a-InGaZnO$_4$ at a low density of 5.24 g/cm³, O atom (of a hydroxyl; neighbours Ga at 1.95 Å (which has 5 O), In at 2.28 Å (6 O); H at 0.964 Å; 0.96 Å from the defect) at interstitial H (charge -1; as a hydroxyl; nearest metals Ga at 2.4 Å, Zn at 2.8 Å, In at 2.9 Å, Ga at 3.0 Å and Ga at 3.2 Å) | LAK ΔSCF on r2SCAN geometries (remark: a learned potential made the glass; it may ionize in a larger cell; metals trap two of the electrons, and in HSE06 such forms are almost never as stable as charge +1; includes a lasting rearrangement of the glass; without the cell's charged background, about 0.2 eV higher per unit of positive charge) | core-level O 1s binding-energy shift (relative to its element's mean in the defect-free film): 1.38 eV